formula, space group, system, functional, remark, theoretical band gap [eV], experiment
rhombohedral sodium hydroxide (NaOH), R3m, -, HSE03, -, 5.02, -
tetragonal lutetium arsenate (LuAsO4), I4_1/a, at the lattice parameters of LuVO4, SG4, -, 3.68, -
Cd6S2Se3Te, Cm, +0.8% biaxial strain in the (001) plane, GW (G₀W₀@r2SCAN), -, 1.31, -
rhombohedral YAlCO, R-3m, -, M11, -, 6.20, -
triclinic C10H12P2O4, P-1, -, PBEsol+D3(BJ), -, 3.91, -
orthorhombic SnGeSeTe, Pmmm, P = 4 GPa, WC, -, 0.00, -
Pb5STe2Se2, Imm2, +1% uniaxial strain along [010], SCAN+rVV10, -, 0.55, -
CuAu-ordered copper indium sulfide, P-4m2, "(001) biaxial strain, ε = +1.6%", r2SCAN+D3(BJ), -, 0.27, "unstrained CuInS2 (chalcopyrite, I-42d): band gap = 1.53 eV"
orthorhombic Cd2ZnS2Se, Imm2, -, PBE0@PBE, -, 2.78, -
orthorhombic TiNb11, Cmmm, -, r2SCAN+SOC, -, 0.00, -
rhombohedral Sc2PbZrO6, R3, -, GW (G₀W₀@r2SCAN), -, 4.38, -
triclinic Co2Cu2In2BiSb, P1, "P1 chemical order, 50% hetero-pairs", HSE06, -, 0.00, -
trigonal Ga4AlBN6, P3m1, -, GW (G₀W₀@HSE06), -, 4.15, -
monoclinic Ti2TaSiGe5, C2, -, HSE06, -, 0.00, -
Nb4Ni, Fmmm, -, SOGGA, -, 0.00, -
orthorhombic BaPbSn2O6, Amm2, "(001) biaxial strain, ε = -0.5%", HSE06@PBE, -, 2.47, -
Sc4PtAu2Ga, R-3m, on the lattice of Sc4PtCu2Ga, HSE12s, -, 0.00, -
orthorhombic Nb2WMoSe8, Pmm2, "uniaxial [100] strain of +2.25%, laterally clamped", GFN1-xTB (tight binding), doubtful: it relaxed to a cell whose proportions differ from the given one's by over 8%, 0.00, -
rhombohedral HgPbF6, R-3, at the lattice parameters of HgRhF6, GW (G₀W₀@HSE06), -, 4.56, -
tetragonal Ca4Mg4Si3Ge, I4mm, "(001) biaxial strain, ε = +1.5%", SOGGA11, -, 0.37, -
orthorhombic Li2MgBr4, Cmmm, +0.8% [010] uniaxial strain, LDA, -, 4.47, -
monoclinic Ba3Bi2As4, C2/c, -, HSE06, -, 0.99, -
ZnAl2S4, P-3m1, -, HSE06+D3, -, 1.57, ZnAl2S4 (layered hexagonal): band gap = 4.36 eV
monoclinic Sr2LaTaO6, C2/m, -, DD-r2SCANH, -, 6.00, -
In3BP2As2, Cmm2, -, r2SCAN0, -, 1.57, -
monoclinic PtNb2S4Se2, C2/m, "(010) biaxial strain, ε = -2.4%", HSE06+D3(BJ), -, 0.00, -
trigonal Sb3Ga3N5As, P3m1, at the lattice parameters of In3Ga3N5As, r2SCAN, -, 0.00, -
CoNi6Cu5, Immm, -, r2SCAN, -, 0.00, -
CuV2Si2, P4/mbm, -, PBEsol+SOC, -, 0.00, -
triclinic Ba2HfBiO6, P-1, "(010) biaxial strain, ε = -1.6%", r2SCAN, -, 0.00, -
C10H4Cl2N4S4, P21/c, -, HSE06+D3(BJ), -, 1.61, -
beta-beryllium oxide, -, -1% [100] uniaxial strain, GLLB-SC, -, 11.04, "unstrained BeO (P63mc): band gap = 10.59 eV (ground-state structure, not zinc-blende; at Γ)"